First-principles data

Crystal  Symmetry  System  Functional  Work function [eV]
Pt3B  P6_322  (11-20) surface plane  RPBE  5.33
BiTe2  P-3m1  (20-21) surface plane  rev-vdW-DF2  4.61
iron monoboride (FeB)  Pnma  (310) surface plane  DFT (r2SCAN)  4.98
NiCu2Au5  Pbam  (110) surface, no spin  DFT (r2SCAN)  4.92
Al8Ge  I4/mmm  (301) surface  DFT (r2SCAN)  4.14
Pd2Bi3  P6_3/mmc  (10-11) surface plane  DFT (r2SCAN)  4.29
Pd5Cu2Si  Pbam  (100) surface plane  DFT (r2SCAN)  4.58
FeRh2Zn  I4/mmm  (114) surface plane  DFT (r2SCAN)  4.73